Q: What does r2SCAN+SOC give for trigonal Cd3PbSTe3 (P3m1)?
A: The energy of formation is -0.49 eV/atom.

Q: What does PET-OMat-S (machine-learned potential) give for cubic HgKRbTe (F-43m)?
A: The energy of formation is -0.77 eV/atom.

Task: estimate the r²SCAN result for cubic IrPZr (F-43m).
Answer: bulk modulus 181 GPa

Task: estimate the SevenNet-l3i5 (machine-learned potential) result for hexagonal Co2Ge (P63/mmc).
Answer: volume 11.6 Å³/atom